DFT results

| formula | space group | theory | result |
|---|---|---|---|
| Ba2CoTeO6 | Fm-3m, cubic | r2SCAN+U | mean spins with what they induce (Co) 3 μB |
| Hf4Ru5In | P4/mmm, tetragonal | r2SCAN meta-GGA | absorption of a small sphere in water (400 to 700 nm) 9.5 μm²/μm³; absorption of a small sphere in water (700 to 1350 nm) 4.0 μm²/μm³ |
| YbGa4 | C2/m, monoclinic | r2SCAN meta-GGA | nearest neighbours (Ga–Ga) 2.43 Å; nearest neighbours (Yb–Ga) 3.18 Å |
| TlLaSe2 | P6_3/mmc, hexagonal | r2SCAN+rVV10 | field gradient Vzz (Tl) -5.70 ×10²¹ V/m²; field gradient's asymmetry (Tl) 0.00; field gradient Vzz (La) 3.48 ×10²¹ V/m²; field gradient's asymmetry (La) 0.00; quadrupole coupling size (La) 17.3 MHz; highest NQR line (La) 3.71 MHz |
| WFe5Al4 | P4/mmm, tetragonal | r2SCAN meta-GGA | log moment slope with log volume 1.65; hydrostatic bulk modulus 136 GPa |
| Rb2TlZrOF5 | I4mm | r2SCAN meta-GGA | field gradient Vzz (Zr) -11.6 ×10²¹ V/m²; field gradient's asymmetry (Zr) 0.00; quadrupole coupling size (Zr) 49.4 MHz; highest NQR line (Zr) 14.8 MHz; field gradient Vzz (O) -3.29 ×10²¹ V/m²; field gradient's asymmetry (O) 0.00 |
| CsNaLiP | R3m, rhombohedral | r2SCAN+rVV10 | electron mass (in the ab plane) 0.23 m_e; electron mass (along c) 0.21 m_e |
| LaPtAg | Pnma, orthorhombic | r2SCAN meta-GGA | volume 22.7 Å³ per atom |
| BaAgInSn2 | I-4m2, tetragonal | r2SCAN meta-GGA | interband ε2 (0.5 eV) 63; interband ε2 (0.75 eV) 29; interband ε2 (1 eV) 25; interband ε2 (1.25 eV) 23; interband ε2 (1.5 eV) 20; interband ε2 (2 eV) 28 |
| TlAgTcBr6 | P312, trigonal | r2SCAN+rVV10 | electron mass (in the ab plane) 3.3 m_e; electron mass (along c) 25 m_e |
| K4Nb2O7 | C2/m, monoclinic | r2SCAN meta-GGA | electron density of states mass 0.64 m_e; effective density of conduction states at 300 K 1.3e+19 per cm³; distance to the next conduction band 0.43 eV; hole mass 5.4 m_e; hole density of states mass 4.3 m_e; effective density of valence states at 300 K 2.2e+20 per cm³ |
| Ca2Co(CN)2 | Ibam, orthorhombic | r2SCAN meta-GGA | electrons per atom (filled shells, Co 3d) 7.8; band centre from the Fermi level (filled shells, Co 3d) -2.76 eV; electrons per atom (filled shells, C 2p) 2.9; band centre from the Fermi level (filled shells, C 2p) -6.30 eV; electrons per atom (filled shells, N 2p) 4.2; band centre from the Fermi level (filled shells, N 2p) -5.66 eV |
| Hf6CO | P-31c, trigonal | r2SCAN meta-GGA | field gradient Vzz (Hf) -20.5 ×10²¹ V/m²; field gradient's asymmetry (Hf) 0.36; quadrupole coupling size (Hf) 1666 MHz; highest NQR line (Hf) 352 MHz; field gradient Vzz (C) -0.32 ×10²¹ V/m²; field gradient's asymmetry (C) 0.00 |
| Ca3Mg4In4 | Immm | r2SCAN meta-GGA | interband ε2 (3 eV) 8.8; interband ε2 (5 eV) 4.2 |
| Pt2CrS6 | C2/m, monoclinic | r2SCAN+rVV10 | bulk modulus 54 GPa |
| Pu2Si2O7 | C2/m, monoclinic | r2SCAN meta-GGA | sizes of spin moments (with spin-orbit coupling, Pu) 4.26 μB |
| YFe | P6_3/mmc, hexagonal | r2SCAN+rVV10 | colour CIELAB (L*) 75; colour CIELAB (a*) 0.00; colour CIELAB (b*) 0.00; colour CIELAB (C*) 0.00 |
| KLi2VCl6 | R-3, rhombohedral | r2SCAN+U+rVV10 | nearest neighbours (V–Cl) 2.40 Å; nearest neighbours (Li–Cl) 2.48 Å; nearest neighbours (K–Cl) 3.11 Å |
| Ca2Mg2Cu | Ibam, orthorhombic | r2SCAN meta-GGA | unscreened plasma energy of free electrons 4.07 eV; least unscreened plasma energy over polarisations 3.53 eV; lowest plasmon 9.78 eV; plasmonic quality −ε1/ε2 at 633 nm 1.9; sunlight absorbed by an opaque piece 22 %; daylight through a 10 nm film 44 % |
| Rb3Ce2ZrS6 | C2/m, monoclinic | r2SCAN+rVV10 | mean Bader charge (Rb) 0.79 e; mean Bader charge (Ce) 1.83 e; mean Bader charge (Zr) 2.04 e; mean Bader charge (S) -1.34 e |
| MoAlP | I4mm, tetragonal | r2SCAN meta-GGA | field gradient Vzz (Mo) -0.73 ×10²¹ V/m²; field gradient's asymmetry (Mo) 0.00; quadrupole coupling size (Mo) 0.388 MHz; highest NQR line (Mo) 0.116 MHz; field gradient Vzz (Al) -2.36 ×10²¹ V/m²; field gradient's asymmetry (Al) 0.00 |
| Rb2KF6 | Pm, monoclinic | r2SCAN shifted to the HSE06 gap | refractive index at long wavelengths 1.53; electronic permittivity 2.35; refractive index at 589 nm 1.59; birefringence at long wavelengths 0.508; birefringence at 589 nm 0.630; onset of direct absorption at 1 per μm 3.98 eV |
| CsYPtTe3 | P2_1/m, monoclinic | r2SCAN+rVV10 | formation energy -1.16 eV per atom |
| Sr2CoMoO6 | Fm-3m, cubic | r2SCAN+U shifted to the HSE06 gap | refractive index at long wavelengths 2.33; electronic permittivity 5.44; refractive index at 589 nm 2.53; onset of direct absorption at 1 per μm 2.63 eV; calculated onset above band gap 0.37 eV; onset of direct absorption at 10 per μm 2.78 eV |